DFT results

Within r²SCAN, magnesium manganese vanadium telluride (MgMnVTe3) (Pmmn) is found to have a calculated band gap of 1.16 eV.